Task: estimate the LAK on r²SCAN geometries result for a Ga atom (bonded to 4 O; 3.38 Å from the defect) at an O vacancy with one H 2.5 Å away (charge +1; as H on metal; the missing O was bonded to 3 Ga; the metals nearest to the vacant site are Ga at 1.8 Å, Ga at 2.2 Å, Ga at 2.3 Å, Zn at 2.8 Å and Ga at 3.1 Å) in amorphous In-Ga-Zn-O (In:Ga:Zn = 1:4:1) (remark: such values missed their lab check; a learned potential made the glass).
Answer: ⁷¹Ga QCC (C_Q) -13.5 MHz

Q: What does HSE06 on r²SCAN geometries give for a Ga atom (bonded to 4 O at 1.81 to 1.93 Å) in gallium zinc oxide (amorphous, 1 Ga per 5 Zn) (quenched, defect-free, sample ID 3) (remark: such values missed their lab check; a learned potential made the glass)?
A: The ⁷¹Ga QCC (C_Q) is -20.5 MHz.

Task: estimate the DFT-r2SCAN result for a Ga atom (bonded to 4 O at 1.84 to 1.87 Å) (the lower in coupling of 2 such) in amorphous Ga-Zn oxide (Ga:Zn = 1:1) (defect-free, quenched sample 7) (remark: such values missed their lab check; a learned potential made the glass).
Answer: ⁷¹Ga QCC (C_Q) 7.3 MHz and electric-field-gradient (EFG) asymmetry η 0.37

Q: What does LAK on r²SCAN geometries give for a Ga atom (bonded to 4 O; 2.90 Å from the defect) at an O vacancy (charge +2; the missing O was bonded to 2 In and 1 Zn; nearest metals In at 2.3 Å, In at 2.5 Å, Zn at 2.8 Å, Ga at 2.9 Å and Ga at 3.0 Å) in amorphous In-Ga-Zn-O (In:Ga:Zn = 2:1:3) (remark: such values missed their lab check; a learned potential made the glass)?
A: The ⁷¹Ga QCC (C_Q) is 12.4 MHz.

Q: What does LAK on r²SCAN geometries give for a Ga atom (bonded to 4 O; 3.24 Å from the defect) at interstitial H (charge -1; as a hydroxyl; nearest metals Ga at 2.5 Å, In at 2.6 Å, In at 2.7 Å, Zn at 2.8 Å and In at 2.8 Å) in amorphous In-Ga-Zn-O (In:Ga:Zn = 3:1:1) (remark: such values missed their lab check; a learned potential made the glass; it may ionize in a larger cell; metals trap two of the electrons, and in HSE06 such forms are almost never as stable as charge +1)?
A: The ⁷¹Ga QCC (C_Q) is -17.1 MHz.

Task: estimate the DFT-r2SCAN result for a Ga atom (bonded to 6 O at 1.86 to 2.21 Å) in amorphous Ga2O3 (defect-free, quenched sample 5) (remark: such values missed their lab check; a learned potential made the glass).
Answer: ⁷¹Ga QCC (C_Q) -17.9 MHz and electric-field-gradient (EFG) asymmetry η 0.71

Q: What does DFT-r2SCAN give for a Ga atom (bonded to 5 O; 3.95 Å from the defect) at interstitial H (charge -1; as a hydroxyl; nearest metals Ga at 2.4 Å, Zn at 2.5 Å, In at 2.6 Å, Zn at 2.8 Å and Zn at 2.8 Å) in amorphous In-Ga-Zn-O (In:Ga:Zn = 1:3:2) (remark: such values missed their lab check; a learned potential made the glass; metals trap two of the electrons, and in HSE06 such forms are almost never as stable as charge +1)?
A: The ⁷¹Ga QCC (C_Q) is -15.2 MHz and the electric-field-gradient (EFG) asymmetry η is 0.67.

Q: What does HSE06 on r²SCAN geometries give for a Ga atom (bonded to 5 O; 3.38 Å from the defect) at an O vacancy with one H 4.0 Å away (charge +1; as H on metal; the missing O was bonded to 3 Ga; the metals nearest to the vacant site are Ga at 1.7 Å, Ga at 2.1 Å, Ga at 2.4 Å, Ga at 3.0 Å and Ga at 3.4 Å) in gallium zinc oxide (amorphous, 5 Ga per 1 Zn) (remark: such values missed their lab check; a learned potential made the glass; includes a lasting rearrangement of the glass)?
A: The ⁷¹Ga QCC (C_Q) is -14.2 MHz.

Task: estimate the HSE06 on r²SCAN geometries result for a Ga atom (bonded to 4 O; 3.57 Å from the defect) at an O vacancy (charge 0; the missing O was bonded to 3 Ga; nearest metals Ga at 1.6 Å, Ga at 1.7 Å, Zn at 3.4 Å, Zn at 3.4 Å and Ga at 3.5 Å) in gallium zinc oxide (amorphous, 2 Ga per 1 Zn) (remark: such values missed their lab check; a learned potential made the glass; includes a lasting rearrangement of the glass).
Answer: ⁷¹Ga QCC (C_Q) -24.9 MHz

Q: What does HSE06 on r²SCAN geometries give for a Ga atom (bonded to 4 O; 3.68 Å from the defect) at an O vacancy (charge 0; the missing O was bonded to 1 In and 2 Ga; nearest metals Ga at 1.6 Å, In at 1.7 Å, Ga at 1.9 Å, Ga at 3.0 Å and Ga at 3.4 Å) in indium gallium oxide (amorphous, 1 In per 2 Ga) (remark: such values missed their lab check; a learned potential made the glass)?
A: The ⁷¹Ga QCC (C_Q) is 21.7 MHz.

Q: What does DFT-r2SCAN give for a Ga atom (bonded to 4 O at 1.77 to 1.88 Å) in amorphous In-Ga oxide (In:Ga = 1:1) (defect-free, quenched sample 8) (remark: such values missed their lab check; a learned potential made the glass; the sign means little, as η is near 1)?
A: The ⁷¹Ga QCC (C_Q) is 17.4 MHz and the electric-field-gradient (EFG) asymmetry η is 0.92.

Task: estimate the LAK on r²SCAN geometries result for a Ga atom (bonded to 4 O; 3.41 Å from the defect) at an O vacancy holding one H (charge +1; as H on metal; the missing O was bonded to 3 In and 1 Ga; nearest metals Ga at 1.8 Å, In at 2.2 Å, In at 2.3 Å, In at 2.8 Å and Ga at 3.4 Å) in indium gallium oxide (amorphous, 3 In per 1 Ga) (remark: such values missed their lab check; a learned potential made the glass).
Answer: ⁷¹Ga QCC (C_Q) -12.5 MHz